DFT results

- monoclinic ordered Zn₀.₅Mg₀.₅Se (Cm, monoclinic), Pm order: HSE06 hybrid DFT energy relative to the Pmc21 order 4.066 meV/atom
- monoclinic Mg₂Ca₂SiGe (Cm, monoclinic): M06-SX (remark: doubtful: it includes the strain energy of another functional's geometry) energy relative to the Pmc21 order 0.022 meV/atom